chlorine-covered silicon (001)-2×1 surface containing rebonded SB steps, reaction PH3(g) + Cl* → PH2* + HCl(g) (exchange with a surface group; the two bonds swap partners) at a surface Si atom that is rebonded to a step, 4.73 nm² cell; r2SCAN+rVV10 (remark: not checked against measurements; a higher saddle may lie on the way; the saddle covers only a later part of the step); activation energy from the adsorbed state 0.97 eV; transition state energy with respect to the isolated reactants 0.67 eV; reverse barrier from the adsorbed products 0.10 eV
hydroxyl-covered monoclinic HfO₂(-111) with OH densities of 2.3 nm⁻² (terminal) and 2.3 nm⁻² (bridging), Hf atom (in C5H5Hf; bonded to 5 C, and to 3 O of the surface) of the adsorbed product of the step O-H* + (O)2Hf(C5H5)(NMe2)* → (O)3Hf(C5H5)* + HNMe2 (earlier: HfCp(NMe2)3 binds at O-H and loses NMe2 as HNMe2, then the grafted group loses NMe2 as HNMe2 to another O-H), coverage 0.76 per nm²; HSE06 ΔSCF on r2SCAN+rVV10 geometries (remark: its lab check passed, but had no case like this; its calibration, in a metal, may not carry over; the product may have lower forms; less sure for a transition metal in a compound); Hf 4f7/2 XPS peak position on a binding-energy scale zeroed at the adsorbate-free surface's vacuum level and calibrated with one measured line 21.21 eV
low-density amorphous InGaZnO₄ (4.75 g/cm³), O atom (neighbours Zn at 1.85 Å (which has 3 O), Ga at 1.86 Å (4 O), In at 2.19 Å (5 O)), defect-free, quenched sample 1, 1 eV broadening, energy scale calibrated to ZnO's measured peak; LAK with a full core hole on r2SCAN geometries (remark: such values missed their lab check; a learned potential made the glass); O K-edge absorption threshold (taken at a cross-section of 0.25 Mb) 531.75 eV; O K-edge XAS centroid (528–548 eV) 538.60 eV; O K-edge XANES peak energy (peak 1 of 4) 533.1 eV; E_peak (O K-edge XAS, 2nd of 4 peaks) 535.2 eV; O K-edge absorption peak energy (3rd of 4 peaks) 541.1 eV; oxygen K-edge absorption peak energy (4th of 4 peaks) 546.0 eV
Mo(CH2CHCH2)Cp(CO)2 adsorbed on Mo(110) precovered with 1.7 CH2CHCH2 per nm², 1.75 nm² cell; rev-vdW-DF2 (remark: an adsorbed state may be short-lived); q_ads (Bader) -2.80 e; Δφ on adsorption -0.39 eV; highest-frequency harmonic mode of the adsorbate 3158 cm^-1
gaseous SbHBr2, name: dibromohydridoantimony; ωB97M-V without VV10//ωB97X-D3(BJ); dipole moment 2.35 D
the reaction TaF5* + H* → TaF4* + HF* on Si-terminated TaSi2(10-12); RPBE//rev-vdW-DF2 (remark: this method puts whole depositions too far uphill); ΔEr (each adsorbed species calculated separately) 0.82 eV
amorphous SiO₂ surface with an OH density of 4.1 nm⁻², inhibitor layer of 1-hexene (bound by BuCHCH2 + H* → C6H13*), 1.45 nm² cell; HSE06-D3(BJ)//r2SCAN+rVV10 (remark: r2SCAN+rVV10 missed its lab check on layers' densities and losses; one patch of a glass that a learned potential made; the slab has a lower form; this layer may not form); θ_sat, until sites run out or further molecules gain over 0.6 eV less than the first 3.4 molecules per nm²
hexagonal close-packed Na, r2SCAN structure; LAK; resistivity–mean free path product for transport along a, constant-λ approximation 14.3 ×10⁻¹⁶ Ω m²; (ρ₀λ)_c, constant mean free path 14.3 ×10⁻¹⁶ Ω m²; product of bulk resistivity and electron mean free path ρ0λ (constant λ, conductivity averaged over directions) 14.3 ×10⁻¹⁶ Ω m²
gaseous Ru(CO)4(N2); PBE0-D3(BJ); shortest Ru-C bond in the coordination sphere of the central atom 1.881 angstrom; r_max(Ru–C), central atom to ligand 1.948 angstrom; Ru-N bond length (central atom to ligand) 2.043 angstrom; central Ru atomic charge from intrinsic atomic orbitals 0.51 e; q_Bader(Ru), central atom 0.76 e
amorphous In-Ga-Zn oxide (In:Ga:Zn = 1:4:1), Ga atom (neighbours O at 1.93, 1.96, 1.98 and 2.04 Å; nearest metal Ga at 2.81 Å; 1.82 Å from the defect) with the most spin in its sphere at an O vacancy (charge +1; the missing O was bonded to 1 In, 2 Ga and 1 Zn; nearest metals Ga at 1.8 Å, In at 2.3 Å, Zn at 2.7 Å, Ga at 2.8 Å and Zn at 3.2 Å); r2SCAN (remark: a learned potential made the glass; this form is never the stable one in HSE06); s-channel spin population in the atom's projector augmented-wave sphere 0.093 electrons; on-site p spin magnetisation within the PAW radius 0.088 electrons; l = 2 spin population in the atom's PAW augmentation sphere 0.011 electrons